HSE06 on r2SCAN+rVV10 geometries predicts that Zn and Ti co-doped wurtzite AlN (16.7% and 16.7% of cation sites, respectively) (stress-free, single Al₃₂Zn₈Ti₈N₄₈ special quasirandom structure, lowest-barrier path found without constraints for polarization reversal in 48 formula units) (remark: not checked against measurements) has a ΔE_sw (switching barrier) of 82.9 meV per formula unit.
r2SCAN+rVV10 gives HfO₂:Te (Pca2₁, Te on 12.5% of cation sites) (stress-free, single Hf₂₈Te₄O₆₄ special quasirandom structure, lowest-barrier path found without constraints for polarization reversal in 32 formula units) (remark: not checked against measurements) a ΔE_sw (switching barrier) of 62.7 meV per formula unit.
HSE06 on r2SCAN+rVV10 geometries gives the polar Pca2₁ phase of Hf₀.₅Zr₀.₅O₂ with 3.12 cat.% Al and F on 1.56% of anion sites (unstressed, a single quasi-random Zr₁₆Hf₁₅AlO₆₃F supercell, uniform P reversal in which polar and spacer layers trade places) (remark: not checked against measurements; may be too low, as this method's own top may lie elsewhere; another path to the same state is lower) a ΔE_sw (switching barrier) of 41.5 meV per formula unit.
DFT-r2SCAN gives o-HfO₂ (Pca2₁, polar) with 4.69% of O sites vacant and uncompensated (stress-free conditions, Hf₃₂O₆₁ computational cell, concerted polarization reversal of the whole cell via the tetragonal state) (remark: not checked against measurements) a ΔE_sw (switching barrier) of 77.4 meV per formula unit, a ΔE(reversed − initial), same dopant site occupancy of 0.0 meV per formula unit and a switched charge density along c divided by two (P_s) of 53.9 μC/cm2.
DFT-r2SCAN gives iron-doped HfO₂ in the polar Pca2_1 phase, Fe on 18.8% of cation sites with compensating V_O on 4.69% of O sites (unstressed, a single quasi-random Hf₂₆Fe₆O₆₁ supercell, uniform P reversal in which polar and spacer layers trade places) (remark: not checked against measurements; an electronic state is unsure) a ΔE_sw (switching barrier) of 25.2 meV per formula unit, a ΔE(reversed − initial), same dopant site occupancy of 12.6 meV per formula unit and a switched charge density along c divided by two (P_s) of 38.0 μC/cm2.
DFT-PBEsol predicts that gadolinium-doped Hf₀.₅Zr₀.₅O₂ in the polar Pca2_1 phase, Gd on 6.25% of cation sites with compensating V_O on 1.56% of O sites (uniform cation-plane-crossing switching path through Pbcm (oxygen crosses), (001) film, ε_biax = -1%, one quasirandom Hf₁₅Zr₁₅Gd₂O₆₃ cell) (remark: not checked against measurements) has a ΔE_sw (switching barrier) of 143.8 meV per formula unit, a ΔE(reversed − initial), same dopant site occupancy of 3.1 meV per formula unit and a switched charge density along c divided by two (P_s) of 65.9 μC/cm2.
DFT-PBEsol gives calcium-doped Hf₀.₅Zr₀.₅O₂ in the polar Pca2_1 phase, Ca on 3.12% of cation sites with compensating V_O on 1.56% of O sites ((001) film biaxially strained by +1%, one Zr₁₆Hf₁₅CaO₆₃ SQS, P reversal in 32 f.u., lowest path found, path unconstrained) (remark: not checked against measurements; the path passes a structure below both polar states) a ΔE_sw (switching barrier) of 25.0 meV per formula unit.
r2SCAN+rVV10 gives ZnO (wurtzite), Sr content 16.7% of cation sites (stress-free, single Zn₄₀Sr₈O₄₈ special quasirandom structure, lowest-barrier path found without constraints for polarization reversal in 48 formula units) (remark: not checked against measurements) a ΔE_sw (switching barrier) of 41.3 meV per formula unit.
HSE06 on r2SCAN+rVV10 geometries gives polar orthorhombic (Pca21) ZrO2 with Gd on 6.25% of the cation sites and compensating vacancies on 1.56% of the O sites ((001) film at +2% biaxial strain, one quasi-random Zr30Gd2O63 cell, lowest unconstrained path found for polarization reversal in 32 formula units) (remark: not checked against measurements; the path passes a structure below both polar states) a ΔE_sw (switching barrier) of 4.7 meV per formula unit.
r2SCAN+rVV10 predicts that lanthanum-doped Hf₀.₅Zr₀.₅O₂ in the polar Pca2_1 phase, La on 6.25% of cation sites with compensating V_O on 1.56% of O sites ((001) film biaxially strained by -1%, one Hf₁₅Zr₁₅La₂O₆₃ SQS, P reversal in 32 f.u., lowest path found, path unconstrained) (remark: not checked against measurements) has a ΔE_sw (switching barrier) of 34.0 meV per formula unit.
HSE06 on r2SCAN+rVV10 geometries gives cobalt-doped Hf₀.₅Zr₀.₅O₂ in the polar Pca2_1 phase, Co on 6.25% of cation sites with compensating V_O on 3.12% of O sites (σ = 0, Hf₁₅Zr₁₅Co₂O₆₂ SQS (one configuration), homogeneous P reversal through Pbcm, O anions traversing the metal planes) (remark: not checked against measurements) a ΔE_sw (switching barrier) of 184.4 meV per formula unit.
HSE06 on r2SCAN+rVV10 geometries predicts that polar orthorhombic (Pca21) Hf0.5Zr0.5O2 with La on 3.12% of the cation sites, Sc on 3.12% of the cation sites and compensating vacancies on 1.56% of the O sites (stress-free, one quasi-random Hf15Zr15LaScO63 cell, uniform polarization reversal with oxygen crossing the cation planes, through Pbcm) (remark: not checked against measurements) has a ΔE_sw (switching barrier) of 170.6 meV per formula unit.